Bi2V3(PO4)6 in No. 1; r2SCAN+U; hole mass mh at 3 degrees from [111] 44 m_0
TiV2Se4 in No. 43; r2SCAN; effective mass of holes in the a direction 1.9 m_0; hole effective mass along the c axis 2.5 m_0; effective hole mass parallel to b 2.9 m_0
BiVSbO6 in No. 15; r2SCAN+U; effective hole mass parallel to b 1.3 m_0; hole mass mh at 16 degrees from [10−1] 1.4 m_0; hole mass mh at 20 degrees from [101] 2.6 m_0
CuBe2GaTe4 in No. 121; r2SCAN+rVV10; mh (∥ ab) 0.38 m_0; hole effective mass along the c axis 0.47 m_0
CuZnF5 in C2/c; r2SCAN; mh* (⊥ bc plane) 0.96 m_0; effective hole mass parallel to b 4.4 m_0; hole effective mass along the c axis 12 m_0
YScN2 in No. 166; r2SCAN; mh (∥ ab) 0.53 m_0; hole effective mass along the c axis 0.51 m_0
AgMoO3F in No. 11; r2SCAN; effective mass of holes in the a direction 1.2 m_0; effective hole mass parallel to b 1.9 m_0; out-of-plane hole effective mass (⊥ ab) 30 m_0
rhombohedral Sb2Se3 in No. 166; r2SCAN+rVV10; mh (∥ ab) 0.25 m_0; hole effective mass along the c axis 0.19 m_0
Ba4SrS5 in Immm; r2SCAN+rVV10; effective hole mass parallel to b 0.79 m_0; effective mass of holes in the a direction 1.0 m_0; hole effective mass along the c axis 1.0 m_0
MgSe in P42/mnm; r2SCAN+rVV10; mh (∥ ab) 1.2 m_0; hole effective mass along the c axis 2.2 m_0
InGaBr4 in No. 13; r2SCAN+rVV10; hole effective mass mh* at 20° from the (100) normal 1.4 m_0; effective hole mass parallel to b 2.3 m_0; effective mass of holes at 20° to the c-axis 3.9 m_0
AgPSe2 in No. 19; r2SCAN+rVV10; hole effective mass along the c axis 0.35 m_0; effective hole mass parallel to b 0.77 m_0; effective mass of holes in the a direction 1.6 m_0
InTiPSe5 in No. 12; r2SCAN+rVV10; effective mass of holes at 3° to the c-axis 0.39 m_0; hole effective mass mh* at 3° from the (100) normal 0.90 m_0; effective hole mass parallel to b 2.6 m_0
RbInGa2Br8 in No. 147; r2SCAN+rVV10; mh (∥ ab) 7.4 m_0; hole effective mass along the c axis 0.76 m_0
Ba3Ca3As2P4 in P-62m; r2SCAN+rVV10; mh (∥ ab) 1.0 m_0; hole effective mass along the c axis 0.53 m_0
ZrP2S6 in No. 146; r2SCAN+rVV10; mh (∥ ab) 1.2 m_0; hole effective mass along the c axis 7.4 m_0
Tb3AcS6 in No. 11; r2SCAN+rVV10; hole mass mh at 4 degrees from [10−1] 0.35 m_0; effective hole mass parallel to b 1.1 m_0; hole mass mh at 6 degrees from [101] 1.7 m_0
TaO2F in Imma; r2SCAN; effective hole mass parallel to b 1.3 m_0; hole effective mass along the c axis 1.6 m_0; effective mass of holes in the a direction 1.6 m_0
La5MgRe3O16 in No. 2; r2SCAN; hole mass mh at 25 degrees from [1−1−1] 17 m_0; hole mass mh at 13 degrees from [1−11] 18 m_0
Sr4Nb2O9 in P-1; r2SCAN; hole mass 3° off the (010) normal 9.4 m_0; hole mass 3° off the a-axis 22 m_0
AgMgIrF6 in No. 163; r2SCAN; mh (∥ ab) 8.1 m_0; hole effective mass along the c axis 5.1 m_0
In2SnI2Cl2 in No. 71; r2SCAN+rVV10; hole effective mass along the c axis 0.42 m_0; effective mass of holes in the a direction 0.57 m_0; effective hole mass parallel to b 1.4 m_0
Li2PuSbSe4 in P2/m; r2SCAN; effective mass of holes at 20° to the c-axis 0.29 m_0; hole effective mass mh* at 20° from the (100) normal 0.90 m_0; effective hole mass parallel to b 1.2 m_0
YbFe(PO4)2 in C2/m; r2SCAN+U; effective hole mass parallel to b 1.8 m_0; hole mass 20° off the a-axis 2.2 m_0; hole effective mass at 20° from the c* axis 4.6 m_0
CsRbK2OBr2 in No. 107; r2SCAN+rVV10; mh (∥ ab) 1.4 m_0
BaCu2(PO4)2 in No. 2; r2SCAN; hole mass mh at 11 degrees from [1−1−1] 2.8 m_0; hole mass mh at 17 degrees from [110] 5.1 m_0; hole mass mh at 17 degrees from [1−11] 32 m_0
Be2FeF6 in No. 15; r2SCAN+U; hole effective mass along the c axis 14 m_0
Cs2KMg2F7 in No. 139; r2SCAN; mh (∥ ab) 2.6 m_0; hole effective mass along the c axis 15 m_0
L-LiTa3O8; r2SCAN; effective mass of holes at 3° to the c-axis 2.2 m_0; effective hole mass parallel to b 4.2 m_0; hole effective mass mh* at 3° from the (100) normal 8.8 m_0
CsBCl3 in Pnnm; r2SCAN+rVV10; effective mass of holes in the a direction 2.3 m_0; hole effective mass along the c axis 44 m_0
CaZn2MnF8 in I-4; r2SCAN+U; mh (∥ ab) 12 m_0
Tl2HgUBr6 in No. 1; r2SCAN+U; hole mass mh at 8 degrees from [01−1] 1.8 m_0; hole mass 20° off the a-axis 7.5 m_0; hole mass mh at 16 degrees from [1−1−1] 13 m_0